Relaxed structures from a DFT study of Be on In's site in InAlP2 (P-4m2)

They can include metastable forms and reference structures, such as a clean host or a free molecule. Learned potentials proposed many of the starting structures, and made any amorphous part.

A periodic cell (Al12BeIn11P24, charge -1), relaxed in r2SCAN with forces of up to 0.17 eV/Å left:
48
Lattice="-4.0164 -8.0328 -5.6938 4.0164 -8.0328 5.6938 -8.0328 4.0164 5.6938" pbc="T T T"
Al -2.068 -10.017 -2.919
Al -5.976 -6.054 -2.919
Al -2.074 -6.059 -2.922
P -2.002 -12.022 -1.573
P -6.028 -8.037 -1.567
P -2.026 -8.039 -1.557
P -6.048 -4.047 -1.583
P -2.021 -4.046 -1.584
In -8.116 -4.029 -0.054
In -4 -12.051 0.001
In 0.01 -12.111 0.028
In -4.035 -8.053 0.013
In -0.004 -8.033 -0.002
In -4.032 -4.016 -0.019
In -0.011 -3.952 0.019
Be 0.001 -0.005 0.001
P -0.013 -14.282 1.368
P -0.007 -1.789 1.371
P -8.039 -6.02 1.539
P -8.041 -2.024 1.532
P -4.015 -2.006 1.539
P -4.039 -10.06 1.593
P 0.029 -10.044 1.574
P -4.01 -6.024 1.552
P 0.034 -6.015 1.567
Al -1.996 -10.048 2.849
Al -6.03 -6.031 2.841
Al -1.986 -6.023 2.844
Al -6.031 -2.008 2.829
Al -1.953 -1.978 2.771
Al -6.061 -10.095 2.917
Al 2.041 -9.989 2.918
Al 2.044 -6.072 2.917
P -6.015 -8.034 4.145
P -1.963 -8.031 4.146
P -6.02 -4.017 4.133
P -1.981 -3.989 4.105
P -6.041 -0.004 4.132
P -6.262 -12.049 4.303
P 2.236 -8.028 4.313
In -3.992 -8.03 5.697
In 0.089 -8.014 5.687
In -3.995 -4.002 5.679
In -4.024 -0.001 5.684
P -4.014 -6.012 7.241
P -4.015 -2.003 7.248
P -0.027 -6.007 7.276
Al -2.045 -5.969 8.605

A periodic cell (Al12BeIn11P24, charge +1), relaxed in r2SCAN with forces of up to 0.15 eV/Å left:
48
Lattice="-4.0164 -8.0328 -5.6938 4.0164 -8.0328 5.6938 -8.0328 4.0164 5.6938" pbc="T T T"
P -4.03 -6.86 -4.12
Al -2.033 -9.867 -2.846
Al -6.038 -6.162 -2.846
P -2.104 -4.079 -1.658
P -2.079 -11.994 -1.629
P -6.03 -4.089 -1.607
P -6.109 -8.024 -1.407
P -1.971 -8.02 -1.39
In -8.098 -4.044 -0.078
In -4.018 -12.046 0.029
In -4.06 -4.025 0.003
In -8.108 -8.008 0.107
In -4.051 -8.038 0.07
P -8.026 -2.051 1.523
P -4.005 -1.999 1.528
P -4.031 -10.061 1.597
P 0.023 -10.071 1.612
P -8.06 -5.971 1.586
P -4.021 -6.008 1.58
P 0.02 -5.991 1.613
P -0.026 -1.158 1.592
Al -10.042 -2.176 2.807
Al -6.015 -2.023 2.814
Al -6.05 -10.109 2.879
Al -2.026 -10.068 2.87
Al -6.032 -6.001 2.85
Al -2.023 -6.002 2.874
Al -2.026 -1.863 2.858
P -5.965 -8.055 4.12
P -1.956 -8.037 4.134
P -1.954 -3.944 4.088
P -5.995 0.017 4.109
P -6.211 -12.065 4.221
P 2.193 -8.047 4.223
P -6.005 -4.003 4.153
In -8.038 -7.76 5.45
In -8.075 -0.302 5.423
In -3.961 -8.05 5.709
In 0.09 -8.031 5.662
In -3.966 -3.984 5.658
In -7.962 -4.014 5.757
P -3.988 -6.015 7.201
P -0.004 -6.037 7.242
P -4.015 -2.015 7.258
Al -2.022 -5.971 8.541
Al -5.948 -5.995 8.553
Al -5.967 -2.05 8.583
Be -4.011 -4.033 11.065

A periodic cell (Al12BeIn11P24, charge +1), relaxed in r2SCAN with forces of up to 0.15 eV/Å left:
48
Lattice="-4.0164 -8.0328 -5.6938 4.0164 -8.0328 5.6938 -8.0328 4.0164 5.6938" pbc="T T T"
Al -2.062 -10.015 -2.892
Al -5.915 -6.119 -2.881
P -1.934 -4.091 -1.561
P -1.986 -12.007 -1.54
P -6.039 -8.117 -1.539
P -1.968 -8.076 -1.503
P -5.843 -4.168 -1.503
In -4.034 -7.889 -0.086
In -8.072 -7.962 -0.032
In -7.903 -3.977 -0.05
In -0.012 -12.093 0.091
In 0.044 -8.046 0.077
In -3.874 -4.124 0.061
Be -0.419 -0.023 0.354
P 0.041 -14.283 1.412
P -0.014 -1.84 1.427
P -8.062 -5.966 1.519
P -8.011 -2.002 1.527
P 0.055 -10.063 1.64
P 0.044 -6.013 1.605
P -3.976 -2.096 1.571
P -3.996 -6.116 1.671
P -4.138 -10.543 2.033
Al -10.043 -2.075 2.803
Al -1.947 -2.076 2.823
Al -6.007 -1.95 2.834
Al -6.269 -9.73 2.856
Al -1.939 -6.09 2.907
Al -6.08 -5.925 2.871
Al -1.906 -10.161 2.993
Al 2.028 -6.053 2.957
P -5.39 -11.778 3.53
P -6.012 0.107 4.084
P -1.917 -8.105 4.182
P -6.046 -7.872 4.221
P -1.972 -4.054 4.157
P -6.025 -3.931 4.157
P 2.331 -8.063 4.293
In 0.171 -8.181 5.647
In -3.959 -8.01 5.696
In 0.04 -4.13 5.696
In -3.997 -3.984 5.686
In -7.976 0.044 5.711
P 0.134 -6.177 7.173
P -3.973 -5.988 7.23
P -4.12 -1.932 7.196
Al -1.886 -5.99 8.373
Al -5.92 -6.031 8.629

A periodic cell (Al24BeIn23P48, charge -1), relaxed in r2SCAN:
96
Lattice="0 8.0328 11.3876 8.0328 -12.0491 0 8.0328 12.0491 0" pbc="T T T"
In 8.034 -8.142 0.038
In 4.006 -4.007 0
In 12.057 -4.008 0
In 8.033 0.003 0.006
In 4.007 4.01 0.006
In 8.03 4.047 0.009
In 12.058 4.011 0.004
In 8.032 8.144 0.03
Be 8.03 12.049 0.011
P 8.032 -10.275 1.405
P 8.032 10.272 1.399
P 8.03 -6.065 1.537
P 4.005 -1.997 1.546
P 8.032 -2.021 1.548
P 12.057 -2 1.546
P 4.005 1.997 1.548
P 12.059 1.998 1.547
P 8.031 6.073 1.543
P 8.032 2.025 1.559
P 4.014 6.027 1.553
P 12.048 6.027 1.552
Al 6.027 -6.036 2.845
Al 10.031 -6.037 2.844
Al 6.012 -2.006 2.838
Al 10.048 -2.007 2.839
Al 1.95 1.968 2.79
Al 6.008 2.011 2.847
Al 10.053 2.01 2.848
Al 14.111 1.965 2.79
Al 6.026 6.04 2.848
Al 10.035 6.04 2.848
Al 6.081 10.078 2.783
Al 9.98 10.08 2.784
P 6.024 -4.018 4.135
P 10.042 -4.02 4.136
P 6.024 0 4.147
P 10.04 -0.003 4.149
P 1.991 3.986 4.114
P 6.017 4.028 4.149
P 10.05 4.027 4.148
P 14.071 3.986 4.112
P 6.037 8.066 4.116
P 10.028 8.067 4.115
P 2.014 -0.005 4.153
P 14.053 -0.009 4.153
In 8.03 -8.027 5.689
In 8.032 -4.017 5.697
In 4.019 -0.016 5.714
In 8.031 -0.008 5.706
In 12.046 -0.017 5.713
In 3.987 4.027 5.696
In 8.033 4.027 5.697
In 12.077 4.026 5.697
In 4.027 8.045 5.685
In 8.033 8.039 5.684
In 12.038 8.045 5.684
In 8.033 12.044 5.695
P 8.033 -6.025 7.243
P 4.013 2.012 7.248
P 8.03 2.014 7.245
P 12.047 2.011 7.248
P 8.029 6.037 7.249
P 8.031 14.058 7.244
P 8.031 -2.016 7.252
P 3.983 6.045 7.261
P 12.078 6.046 7.261
P 3.986 10.021 7.279
P 8.031 10.034 7.255
P 12.076 10.02 7.279
Al 6.008 6.034 8.543
Al 10.05 6.035 8.541
Al 6.014 10.035 8.549
Al 6.024 14.068 8.548
Al 6.058 -2.072 8.611
Al 10.002 -2.071 8.612
Al 6.021 1.997 8.551
Al 10.037 1.999 8.55
Al 1.97 6.087 8.605
Al 14.091 6.088 8.602
Al 10.047 10.034 8.55
Al 10.035 14.066 8.55
P 6.035 -0.013 9.843
P 10.032 -0.011 9.842
P 1.999 4.027 9.838
P 6.021 4.016 9.833
P 10.044 4.018 9.832
P 14.065 4.029 9.836
P 6.022 12.052 9.84
P 10.04 12.051 9.841
P 5.998 8.034 9.855
P 10.067 8.033 9.856
P 1.771 8.032 9.998
P 14.292 8.03 9.995
In 8.032 3.992 11.385
In 3.917 8.034 11.353
In 12.148 8.032 11.354

A periodic cell (Al24BeIn23P48, charge +1), relaxed in r2SCAN:
96
Lattice="0 8.0328 11.3876 8.0328 -12.0491 0 8.0328 12.0491 0" pbc="T T T"
In 4.047 -3.987 0.037
In 8.049 -4.009 0.009
In 12.042 -3.989 0.032
In 4.045 3.995 0.03
In 12.046 3.994 0.031
P 4.019 1.968 1.545
P 8.043 2.014 1.55
P 12.065 1.969 1.547
P 4.029 6.025 1.542
P 12.057 6.024 1.544
P 8.042 6.102 1.546
P 8.043 -10.883 1.59
P 8.048 -6.093 1.552
P 4.016 -1.964 1.555
P 8.048 -2.005 1.562
P 12.069 -1.969 1.552
P 8.04 10.882 1.597
Al 6.02 -6.067 2.842
Al 10.068 -6.067 2.848
Al 6.027 -2.006 2.844
Al 2.023 1.849 2.849
Al 14.06 1.849 2.849
Al 6.026 2.014 2.843
Al 10.057 2.014 2.846
Al 6.021 6.073 2.846
Al 10.061 6.074 2.847
Al 10.061 -2.006 2.85
Al 6.03 10.192 2.854
Al 10.05 10.197 2.856
P 6.038 -4.038 4.112
P 10.055 -4.038 4.117
P 6.047 0.005 4.139
P 10.04 0.005 4.146
P 1.988 3.931 4.075
P 14.102 3.933 4.072
P 6.036 4.044 4.121
P 10.052 4.045 4.125
P 6.07 8.113 4.082
P 10.016 8.118 4.084
P 2.096 0.002 4.309
P 13.997 -0.005 4.303
In 4.051 8.055 5.649
In 12.041 8.06 5.645
In 8.045 -4.019 5.67
In 8.042 0.005 5.694
In 0.011 3.993 5.67
In 4.004 4.014 5.652
In 8.042 4.025 5.684
In 12.087 4.012 5.651
In 8.042 8.058 5.686
In 4.118 -0.011 5.788
In 11.976 -0.019 5.786
In 8.043 12.047 5.751
P 8.046 -6.039 7.199
P 8.043 -2.014 7.222
P 8.043 2.017 7.248
P 4.018 6.037 7.204
P 8.045 6.036 7.224
P 12.07 6.04 7.2
P 4.043 2.039 7.261
P 12.04 2.036 7.257
P 4 10 7.281
P 8.046 10.033 7.278
P 12.085 10.003 7.28
P 8.046 14.073 7.273
Al 6.039 2.041 8.549
Al 10.044 2.035 8.548
Al 6.027 6.031 8.515
Al 10.059 6.033 8.516
Al 2.002 6.098 8.514
Al 14.085 6.092 8.509
Al 6.019 14.052 8.536
Al 10.065 14.061 8.546
Al 6.07 -2.092 8.553
Al 10.015 -2.091 8.553
Al 6.026 10.026 8.552
Al 10.061 10.027 8.557
P 5.981 -0.034 9.803
P 10.109 -0.035 9.807
P 10.051 4.033 9.846
P 2.08 4.07 9.81
P 14.008 4.061 9.801
P 6.011 8.02 9.839
P 10.079 8.019 9.842
P 6.033 12.05 9.84
P 10.059 12.054 9.841
P 6.04 4.036 9.852
P 1.833 8.02 9.914
P 14.252 8.011 9.905
Be 8.04 -4.036 11.065
In 8.046 0.149 11.181
In 8.043 15.937 11.176
In 3.947 8.03 11.33
In 12.143 8.029 11.331
In 8.044 8.03 11.374
In 8.046 12.059 11.385

A periodic cell (Al12BeIn11P24, charge +1), relaxed in HSE06:
48
Lattice="-4.0164 -8.0328 -5.6938 4.0164 -8.0328 5.6938 -8.0328 4.0164 5.6938" pbc="T T T"
P -4.029 -6.873 -4.111
Al -2.035 -9.862 -2.844
Al -6.033 -6.16 -2.841
P -2.117 -4.083 -1.662
P -2.098 -11.989 -1.626
P -6.019 -4.086 -1.599
P -6.118 -8.023 -1.402
P -1.956 -8.019 -1.381
In -8.093 -4.041 -0.08
In -4.023 -12.046 0.039
In -4.054 -4.024 0.009
In -8.111 -8.009 0.113
In -4.048 -8.039 0.059
P -8.028 -2.055 1.52
P -4.003 -1.994 1.527
P -4.036 -10.052 1.591
P 0.028 -10.091 1.608
P -8.061 -5.964 1.583
P -4.021 -6.014 1.569
P 0.026 -5.974 1.611
P -0.026 -1.157 1.596
Al -6.028 -5.999 2.849
Al -10.044 -2.181 2.808
Al -6.014 -2.023 2.814
Al -6.053 -10.114 2.879
Al -2.026 -10.069 2.866
Al -2.023 -6.003 2.87
Al -2.024 -1.861 2.86
P -5.955 -8.055 4.119
P -1.961 -8.039 4.137
P -1.941 -3.945 4.088
P -5.99 0.02 4.109
P -6.205 -12.067 4.228
P 2.18 -8.047 4.227
P -6.012 -4.002 4.162
In -8.043 -7.744 5.423
In -8.081 -0.311 5.403
In -3.959 -3.989 5.65
In -3.96 -8.048 5.713
In 0.084 -8.03 5.662
In -7.96 -4.015 5.779
P -3.99 -6.009 7.194
P 0.001 -6.044 7.244
P -4.017 -2.026 7.25
Al -2.023 -5.966 8.538
Al -5.945 -5.996 8.556
Al -5.964 -2.048 8.59
Be -4.015 -4.034 11.063

A periodic cell (Al12BeIn11P24, charge -1), relaxed in HSE06:
48
Lattice="-4.0164 -8.0328 -5.6938 4.0164 -8.0328 5.6938 -8.0328 4.0164 5.6938" pbc="T T T"
Be -4.019 -8.031 -5.689
Al -2.07 -10.02 -2.917
Al -5.976 -6.053 -2.917
Al -2.071 -6.053 -2.916
P -2.004 -12.025 -1.569
P -6.03 -8.037 -1.562
P -2.014 -8.039 -1.558
P -6.041 -4.045 -1.576
P -2.017 -4.039 -1.579
In -8.115 -4.029 -0.061
In -3.999 -12.053 0.003
In 0.003 -12.117 0.027
In -4.026 -8.05 0.005
In -0.007 -8.034 0.008
In -4.026 -4.013 -0.02
In -0.013 -3.951 0.022
P -0.009 -14.272 1.375
P -0.005 -1.793 1.367
P -8.041 -6.014 1.537
P -4.012 -6.024 1.545
P -8.041 -2.032 1.529
P -4.016 -2.004 1.538
P -4.038 -10.053 1.58
P 0.023 -10.056 1.564
P 0.035 -6.011 1.562
Al -1.998 -10.045 2.85
Al -6.03 -6.031 2.844
Al -1.986 -6.025 2.843
Al -6.032 -2.003 2.835
Al -1.95 -1.979 2.77
Al -6.054 -10.1 2.918
Al 2.034 -9.987 2.911
Al 2.043 -6.074 2.917
P -6.021 -8.038 4.149
P -6.028 -4.015 4.141
P -1.981 -3.99 4.111
P -6.043 0.006 4.139
P -1.967 -8.031 4.156
P -6.262 -12.051 4.306
P 2.233 -8.031 4.309
In -3.997 -8.033 5.698
In 0.094 -8.019 5.68
In -3.996 -4.004 5.679
In -4.026 0.001 5.688
P -4.015 -6.014 7.239
P -4.011 -2.006 7.247
P -0.022 -6.019 7.263
Al -2.038 -5.964 8.598

A periodic cell (Al12BeIn11P24, net moment 1 μB), relaxed in HSE06 with forces of up to 0.15 eV/Å left:
48
Lattice="-4.0164 -8.0328 -5.6938 4.0164 -8.0328 5.6938 -8.0328 4.0164 5.6938" pbc="T T T"
Al -2.074 -10.011 -2.922
Al -5.974 -6.059 -2.927
Al -2.078 -6.064 -2.923
P -1.998 -12.021 -1.575
P -6.014 -8.039 -1.57
P -2.016 -8.04 -1.553
P -6.031 -4.051 -1.588
P -2.017 -4.045 -1.586
In -8.107 -4.03 -0.098
In -3.998 -12.053 -0.007
In 0.005 -12.112 0.016
In -4.029 -8.053 0.007
In -0.005 -8.033 -0.004
In -4.028 -4.017 -0.024
In -0.017 -3.953 0.009
P -0.007 -14.291 1.358
P -0.003 -1.777 1.357
P -8.033 -6.018 1.548
P -3.997 -6.026 1.538
P -8.035 -2.03 1.54
P -4.005 -2.006 1.525
P -4.025 -10.06 1.577
P 0.033 -10.052 1.561
P 0.039 -6.011 1.558
Al -1.992 -10.049 2.843
Al -6.006 -6.03 2.832
Al -1.982 -6.026 2.838
Al -6.01 -2.007 2.822
Al -1.951 -1.976 2.761
Al -6.035 -10.097 2.903
Al 2.035 -9.988 2.911
Al 2.039 -6.072 2.913
P -6.018 -8.037 4.148
P -1.947 -8.033 4.142
P -6.026 -4.016 4.138
P -1.965 -3.987 4.096
P -6.047 0.003 4.136
P -6.268 -12.05 4.302
P 2.246 -8.029 4.309
In -3.983 -4 5.639
In -4.015 0 5.647
In -3.98 -8.033 5.661
In 0.097 -8.017 5.677
P -4.009 -6.009 7.243
P -0.014 -6.013 7.258
P -4.006 -2.005 7.254
Al -2.023 -5.966 8.586
Be -4.016 -4.018 11.364

A periodic cell (Al12BeIn11P24, charge +1), relaxed in DD-RSH-CAM:
48
Lattice="-4.0164 -8.0328 -5.6938 4.0164 -8.0328 5.6938 -8.0328 4.0164 5.6938" pbc="T T T"
P -4.03 -6.872 -4.116
Al -2.039 -9.861 -2.845
Al -6.03 -6.16 -2.844
P -2.118 -4.083 -1.669
P -2.099 -11.988 -1.632
P -6.016 -4.088 -1.607
P -6.12 -8.023 -1.407
P -1.954 -8.018 -1.385
In -8.091 -4.042 -0.082
In -4.022 -12.047 0.04
In -4.053 -4.023 0.008
In -8.113 -8.008 0.115
In -4.048 -8.039 0.058
P -8.029 -2.057 1.526
P -4.003 -1.994 1.533
P -4.037 -10.052 1.598
P 0.029 -10.097 1.615
P -8.062 -5.962 1.59
P -4.021 -6.015 1.574
P 0.027 -5.967 1.618
P -0.027 -1.158 1.591
Al -10.047 -2.181 2.806
Al -6.015 -2.022 2.814
Al -6.054 -10.114 2.881
Al -2.026 -10.07 2.866
Al -6.029 -6 2.851
Al -2.023 -6.003 2.87
Al -2.022 -1.86 2.858
P -5.955 -8.056 4.115
P -1.961 -8.039 4.131
P -1.938 -3.943 4.08
P -5.99 0.021 4.104
P -6.205 -12.067 4.224
P 2.179 -8.047 4.223
P -6.012 -4.001 4.156
In -8.044 -7.767 5.435
In -8.083 -0.289 5.414
In -3.957 -3.988 5.647
In -3.96 -8.048 5.714
In 0.084 -8.029 5.663
In -7.958 -4.015 5.783
P -3.99 -6.008 7.2
P 0.001 -6.045 7.251
P -4.017 -2.027 7.256
Al -2.023 -5.966 8.539
Al -5.944 -5.997 8.557
Al -5.964 -2.047 8.591
Be -4.015 -4.035 11.058

A periodic cell (Al12BeIn11P24, charge -1), relaxed in DD-RSH-CAM:
48
Lattice="-4.0164 -8.0328 -5.6938 4.0164 -8.0328 5.6938 -8.0328 4.0164 5.6938" pbc="T T T"
Be -4.019 -8.032 -5.688
Al -2.072 -10.02 -2.917
Al -5.975 -6.053 -2.919
Al -2.073 -6.053 -2.917
P -2.003 -12.025 -1.575
P -6.03 -8.037 -1.569
P -2.015 -8.039 -1.564
P -6.041 -4.045 -1.583
P -2.016 -4.039 -1.585
In -8.115 -4.029 -0.062
In -3.999 -12.054 0.003
In 0.004 -12.116 0.027
In -4.027 -8.05 0.005
In -0.008 -8.034 0.008
In -4.026 -4.013 -0.021
In -0.014 -3.952 0.023
P -0.009 -14.275 1.376
P -0.005 -1.791 1.369
P -8.041 -6.013 1.542
P -8.041 -2.033 1.535
P -4.016 -2.004 1.543
P -4.039 -10.054 1.586
P 0.023 -10.056 1.57
P -4.012 -6.024 1.551
P 0.036 -6.011 1.568
Al -1.998 -10.045 2.85
Al -6.03 -6.031 2.844
Al -1.986 -6.025 2.843
Al -6.032 -2.003 2.835
Al -1.949 -1.979 2.769
Al -6.054 -10.101 2.919
Al 2.034 -9.986 2.913
Al 2.043 -6.074 2.919
P -6.021 -8.038 4.144
P -6.028 -4.015 4.136
P -1.98 -3.989 4.104
P -6.044 0.007 4.133
P -1.967 -8.031 4.15
P -6.265 -12.051 4.304
P 2.236 -8.031 4.306
In -3.997 -8.034 5.699
In 0.094 -8.018 5.68
In -3.995 -4.004 5.679
In -4.026 0.001 5.687
P -4.015 -6.013 7.245
P -0.023 -6.019 7.27
P -4.012 -2.006 7.253
Al -2.039 -5.963 8.6

A periodic cell (Al12BeIn11P24, net moment 1 μB), relaxed in DD-RSH-CAM with forces of up to 0.13 eV/Å left:
48
Lattice="-4.0164 -8.0328 -5.6938 4.0164 -8.0328 5.6938 -8.0328 4.0164 5.6938" pbc="T T T"
Al -2.074 -10.011 -2.923
Al -5.973 -6.059 -2.928
Al -2.078 -6.064 -2.925
P -1.997 -12.02 -1.582
P -6.015 -8.039 -1.576
P -2.016 -8.04 -1.559
P -6.032 -4.052 -1.595
P -2.017 -4.046 -1.593
In -8.108 -4.031 -0.099
In -3.997 -12.054 -0.008
In 0.007 -12.112 0.015
In -4.029 -8.053 0.006
In -0.005 -8.033 -0.006
In -4.028 -4.017 -0.025
In -0.017 -3.954 0.008
P -0.007 -14.294 1.361
P -0.003 -1.775 1.36
P -3.998 -6.026 1.544
P -8.035 -2.031 1.545
P -4.006 -2.005 1.531
P -4.027 -10.061 1.585
P 0.034 -10.052 1.568
P -8.033 -6.017 1.553
P 0.04 -6.011 1.565
Al -1.991 -10.049 2.844
Al -6.007 -6.03 2.833
Al -1.982 -6.026 2.838
Al -6.011 -2.006 2.823
Al -1.95 -1.975 2.761
Al -6.037 -10.098 2.905
Al 2.037 -9.987 2.912
Al 2.041 -6.072 2.915
P -6.017 -8.037 4.142
P -1.948 -8.033 4.137
P -6.026 -4.016 4.131
P -1.964 -3.986 4.089
P -6.047 0.004 4.129
P -6.271 -12.049 4.299
P 2.248 -8.029 4.306
In -3.983 -4 5.64
In -4.016 0.001 5.648
In -3.98 -8.034 5.663
In 0.097 -8.016 5.676
P -4.009 -6.009 7.248
P -0.016 -6.013 7.266
P -4.006 -2.005 7.259
Al -2.025 -5.965 8.588
Be -4.015 -4.019 11.365
